At the r²SCAN level, tetragonal YAl2Sn [P4/mmm, tetragonal] shows a Drude plasma frequency of 7.19 eV, a square root of the mean-square Fermi velocity of 9.85 ×10⁵ m/s, a product of resistivity and mean free path of 10.1 ×10⁻¹⁶ Ω m², a minimum plasma energy ħω_p of 6.94 eV, a plasma frequency along the direction where it is highest of 7.66 eV and an electrical resistivity times electron mean free path (ρ·λ) for transport along the best axis of 8.83 ×10⁻¹⁶ Ω m².
At the r²SCAN level, Zr5Pt3 [P63/mcm] shows a Drude plasma frequency of 2.51 eV, a square root of the mean-square Fermi velocity of 2.13 ×10⁵ m/s, a product of resistivity and mean free path of 19.2 ×10⁻¹⁶ Ω m², a minimum plasma energy ħω_p of 1.79 eV, a plasma frequency along the direction where it is highest of 3.54 eV and an electrical resistivity times electron mean free path (ρ·λ) for transport along the best axis of 11.1 ×10⁻¹⁶ Ω m².